DFT results

formula & symmetry & case & functional & remark & E$_{surf}$ [J/m2] \\
\hline
triclinic Au$_{3}$AlN$_{20}$O$_{56}$ & P$\bar{1}$ & (11$\bar{1}$) face & r²SCAN+rVV10 & may be polar & 0.30 \\